First-principles data

| compound | space group | case | method | result |
|---|---|---|---|---|
| Sn₃Ba | P6₃/mmc, no. 194 | (0001) surface plane, film thickness 8.1 Å | DFT (r2SCAN) | mean nearest-neighbour distance 3.194 Å; film thickness t from the outermost nuclear positions 5.284 Å; min. internuclear distance 3.020 Å |
| Cu₃Ni₃Co | R3m, no. 160 | (112̄0) surface plane, film thickness 6.2 Å | DFT (PBEsol) | mean nearest-neighbour distance 2.384 Å; film thickness t from the outermost nuclear positions 4.939 Å; min. internuclear distance 2.294 Å |
| CsAcTe2 | R-3m | (11-20) surface, 7.2 Å film | hybrid DFT (HSE06) | mean nearest-neighbour distance 3.382 Å; film thickness t from the outermost nuclear positions 5.413 Å; min. internuclear distance 3.173 Å |
| Pt₃Ti | - | film with its surfaces parallel to the (100) planes, t ≈ 8 Å, outermost Pt atoms replaced with Pd | DFT (PBEsol) | mean nearest-neighbour distance 2.631 Å; z_max − z_min of the atomic positions 5.815 Å; nearest-neighbour separation between a substitutional atom and the host film 2.670 Å |
| Ta₅Te₂ | I4/mmm, no. 139 | ultrathin sheet, thickness 1 layer | r2SCAN+D3(BJ) | mean nearest-neighbour distance 2.872 Å; z_max − z_min of the atomic positions 9.211 Å; unit-cell parameter a 3.442 Å |
| AuScY₂ | Imm2, no. 44 | (010) surface plane, film thickness 12.7 Å | DFT (r2SCAN) | mean nearest-neighbour distance 2.925 Å; film thickness t from the outermost nuclear positions 10.76 Å; min. internuclear distance 2.762 Å |
| Pt₂Te | P6₃/mmc, no. 194 | (112̄0) surface plane, film thickness 7.8 Å | DFT (r2SCAN) | mean nearest-neighbour distance 2.599 Å; film thickness t from the outermost nuclear positions 6.116 Å; min. internuclear distance 2.540 Å |
| Ag₃Pt | I4/mmm, no. 139 | (100) surface plane, film thickness 4.0 Å | DFT (r2SCAN) | mean nearest-neighbour distance 2.740 Å; film thickness t from the outermost nuclear positions 2.545 Å; min. internuclear distance 2.737 Å |
| SnNb₈ | I4/mmm, no. 139 | (100) surface plane, film thickness 9.8 Å | DFT (r2SCAN) | mean nearest-neighbour distance 2.735 Å; film thickness t from the outermost nuclear positions 8.179 Å; min. internuclear distance 2.638 Å |
| Al₂MnGe | Cmcm, no. 63 | (001) surface plane, film thickness 3.9 Å | DFT (PBEsol) | mean nearest-neighbour distance 2.462 Å; film thickness t from the outermost nuclear positions 2.602 Å; min. internuclear distance 2.379 Å |
| Zn₄Ca₅Ge | P4/mmm, no. 123 | (110) surface plane, film thickness 5.1 Å | DFT (r2SCAN) | mean nearest-neighbour distance 2.838 Å; film thickness t from the outermost nuclear positions 4.031 Å; min. internuclear distance 2.622 Å |
| Al₂GaCuRh₂Hf₃ | Amm2, no. 38 | (010) surface plane, film thickness 6.2 Å | DFT (r2SCAN) | mean nearest-neighbour distance 2.609 Å; film thickness t from the outermost nuclear positions 4.590 Å; min. internuclear distance 2.512 Å |
| Ba2HfS2Se2 | I4/mmm | (100) surface, 9.8 Å film | hybrid DFT (HSE06) | mean nearest-neighbour distance 2.730 Å; film thickness t from the outermost nuclear positions 7.816 Å; min. internuclear distance 2.366 Å |
| SnZrHf | P6̄2m, no. 189 | (101̄0) surface plane, film thickness 6.7 Å | DFT (r2SCAN) | mean nearest-neighbour distance 2.927 Å; film thickness t from the outermost nuclear positions 4.960 Å; min. internuclear distance 2.859 Å |
| osmium disilicide | Cmce, no. 64 | (001) surface plane, film thickness 10.3 Å | DFT (r2SCAN) | mean nearest-neighbour distance 2.400 Å; film thickness t from the outermost nuclear positions 8.904 Å; min. internuclear distance 2.339 Å |
| RuMo₂TiN₄ | P3̄m1, no. 164 | (112̄0) surface plane, film thickness 7.1 Å | DFT (r2SCAN) | mean nearest-neighbour distance 2.042 Å; film thickness t from the outermost nuclear positions 5.788 Å; min. internuclear distance 1.988 Å |
| Hf3TaMn4 | P4/mmm | (110) surface, 6.6 Å film | DFT (PBEsol) | mean nearest-neighbour distance 2.607 Å; film thickness t from the outermost nuclear positions 4.572 Å; min. internuclear distance 2.502 Å |
| Ga₃BN₃P | P3m1, no. 156 | (112̄0) surface plane, film thickness 6.4 Å | hybrid DFT (HSE06) | mean nearest-neighbour distance 1.782 Å; film thickness t from the outermost nuclear positions 5.220 Å; min. internuclear distance 1.400 Å |
| RhNaRb₂F₆ | Fm3̄m, no. 225 | (110) surface plane, film thickness 12.0 Å | hybrid DFT (HSE06) | mean nearest-neighbour distance 2.176 Å; film thickness t from the outermost nuclear positions 11.59 Å; min. internuclear distance 1.937 Å |
| Ca4S3 | R-3m | (11-20) surface, 9.9 Å film | DFT (r2SCAN) | mean nearest-neighbour distance 2.754 Å; film thickness t from the outermost nuclear positions 7.996 Å; min. internuclear distance 2.701 Å |
| CaNiPN | - | (100) film, about 7 Å thick (on the ordered crystal's own axes), with Cd for the outermost Ca | DFT (PBEsol) | mean nearest-neighbour distance 1.943 Å; z_max − z_min of the atomic positions 7.561 Å; nearest-neighbour separation between a substitutional atom and the host film 2.655 Å |
| Ni₄CoFe₂ | R3m, no. 160 | (112̄0) surface plane, film thickness 4.9 Å | DFT (PBEsol) | mean nearest-neighbour distance 2.370 Å; film thickness t from the outermost nuclear positions 3.662 Å; min. internuclear distance 2.346 Å |
| AlZn₂PdY₄ | - | film with its surfaces parallel to the (101̄0) planes, slab thickness ca. 7 Å, Miller indices {211} in the underlying cubic lattice, Sn substitution at the outermost Al positions | DFT (PBEsol) | mean nearest-neighbour distance 2.909 Å; z_max − z_min of the atomic positions 5.861 Å; nearest-neighbour separation between a substitutional atom and the host film 3.076 Å |
| V₂TaN | C2/m, no. 12 | (010) surface plane, film thickness 8.7 Å | DFT (r2SCAN) | mean nearest-neighbour distance 2.009 Å; film thickness t from the outermost nuclear positions 6.751 Å; min. internuclear distance 1.943 Å |